Calculated properties

| crystal | symmetry | system | theory | remark | result |
|---|---|---|---|---|---|
| TiVO4 | P21/c | - | DFT-PBEsol | - | density of states within about 0.4 eV of the Fermi energy 0.449 states/eV per atom; spin polarization near the Fermi level 77.11 %; largest on-site spin moment 0.907 μ_B |
| FeSe2 | Pa-3 | - | revTPSS | doubtful | density of states within about 0.4 eV of the Fermi energy 0.125 states/eV per atom |
| orthorhombic LaTiO₃ | - | +1.5% biaxial strain in the (001) plane, other dimensions held | WC | doubtful: the average over energy may be far from the value at the Fermi level itself, and can even change the other way | density of states within about 0.4 eV of the Fermi energy 0.449 states/eV per atom |
| Hg₄Cr₂As₃I₃ | Pm | -1.5% biaxial strain in the (100) plane | DFT (LDA) | - | density of states within about 0.4 eV of the Fermi energy 0.250 states/eV per atom; spin polarization near the Fermi level 72.69 %; largest on-site spin moment 4.254 μ_B |
| InAlSb2 | Cm | - | DFT (LDA) | - | density of states within about 0.4 eV of the Fermi energy 0.524 states/eV per atom |
| Hf₃ZrTi₂N₆ | Pm | -1.5% biaxial strain in the (001) plane | RPBE | - | density of states within about 0.4 eV of the Fermi energy 0.358 states/eV per atom |
| CuAl2O4 | Fd-3m | - | DFT-PBEsol | not the ground state; doubtful | density of states within about 0.4 eV of the Fermi energy 0.471 states/eV per atom |
| TiW₃O₈ | P2/m | - | DFT-PBEsol | - | density of states within about 0.4 eV of the Fermi energy 0.430 states/eV per atom |
| VTaO₂Se₂ | Cmmm | - | DFT-PBE | doubtful: the average over energy may be far from the value at the Fermi level itself, and can even change the other way | density of states within about 0.4 eV of the Fermi energy 0.496 states/eV per atom |
| Hf4TiTa5Si6 | P3 | - | DFT-PBE | - | density of states within about 0.4 eV of the Fermi energy 0.663 states/eV per atom |
| beta-Co | - | - | DFT-PBE | doubtful | density of states within about 0.4 eV of the Fermi energy 2.284 states/eV per atom |
| In₃B₅As₈ | Pm | - | DFT-PBEsol | - | density of states within about 0.4 eV of the Fermi energy 0.257 states/eV per atom |
| NiCo₂Se₄ | Fd-3m | on the lattice of NiCo2S4 | DFT-PBEsol | - | density of states within about 0.4 eV of the Fermi energy 0.324 states/eV per atom |
| Ni₅AuZn₆ | Pmmm | +2% biaxial strain in the (100) plane | DFT (LDA) | - | density of states within about 0.4 eV of the Fermi energy 0.383 states/eV per atom; strain energy 3.245 meV per atom; mean biaxial stress (tension positive) 1.719 GPa |
| InAl₅N₅P | P3m1 | on the lattice of GaAl5N5P | DFT-r2SCAN | doubtful | density of states within about 0.4 eV of the Fermi energy 0.211 states/eV per atom |
| TaWMo2Se8 | P3m1 | +1% biaxial strain in the (0001) plane | GFN1-xTB (tight binding) | - | density of states within about 0.4 eV of the Fermi energy 0.284 states/eV per atom; strain energy 2.070 meV per atom; mean biaxial stress (tension positive) 1.645 GPa |
| V2InO4 | Fd-3m | on the lattice of V2AlO4 | DFT-PBEsol | - | density of states within about 0.4 eV of the Fermi energy 0.603 states/eV per atom; spin polarization near the Fermi level 30.13 %; largest on-site spin moment 1.143 μ_B |
| Mo₃P | I-42m | -3.6% biaxial strain in the (001) plane | TPSS | - | density of states within about 0.4 eV of the Fermi energy 0.677 states/eV per atom |
| CoAl | R-3m | no spin | DFT (LDA) | - | density of states within about 0.4 eV of the Fermi energy 1.086 states/eV per atom |
| MoReTe₄ | C2/m | -1.2% uniaxial strain along [010] | rev-vdW-DF2 | - | density of states within about 0.4 eV of the Fermi energy 0.386 states/eV per atom; longitudinal stress in uniaxial tension (+) or compression (−) -1.101 GPa |
| VGe₂Sb | P3m1 | at 2 GPa | rev-vdW-DF2 | - | density of states within about 0.4 eV of the Fermi energy 0.719 states/eV per atom |
| GaTa | Cmmm | - | DFT-PBE | - | density of states within about 0.4 eV of the Fermi energy 0.434 states/eV per atom |
| Zr₃Hf₅Si₈ | Pmm2 | at 2 GPa | vdW-DF | - | density of states within about 0.4 eV of the Fermi energy 0.450 states/eV per atom |
| TaNb₂V₃N₆ | Pm | -1% uniaxial strain along [010] | DFT-PBE | - | density of states within about 0.4 eV of the Fermi energy 0.170 states/eV per atom |
| GeSe₂ | Pa-3 | - | rVV10 | - | density of states within about 0.4 eV of the Fermi energy 0.160 states/eV per atom; energy relative to the I-42d phase 82.96 meV per atom |
| Nb5Si3 | P63/mcm | at 6 GPa | optB88-vdW | - | density of states within about 0.4 eV of the Fermi energy 0.690 states/eV per atom |
| PtNi3PbSi | P3m1 | - | DFT-PBE | - | density of states within about 0.4 eV of the Fermi energy 0.568 states/eV per atom |
| Ir₂Al₉ | P2₁/c | - | DFT-PBE | - | density of states within about 0.4 eV of the Fermi energy 0.228 states/eV per atom |
| sigma-Ta₂Al | - | at 5 GPa | DFT-PBE | - | density of states within about 0.4 eV of the Fermi energy 0.619 states/eV per atom |
| TaW₃Si₈ | Immm | - | BLYP | doubtful: the average over energy may be far from the value at the Fermi level itself, and can even change the other way | density of states within about 0.4 eV of the Fermi energy 0.235 states/eV per atom |
| GeCo | Pm-3m | spins ferromagnetic | DFT-PBE | doubtful | density of states within about 0.4 eV of the Fermi energy 0.574 states/eV per atom; spin polarization near the Fermi level -25.29 % |
| LaFe3Si2 | P6/mmm | -2.4% biaxial strain in the (0001) plane | rSCAN | - | density of states within about 0.4 eV of the Fermi energy 0.585 states/eV per atom; largest on-site spin moment 2.261 μ_B; mean biaxial stress (tension positive) -5.685 GPa |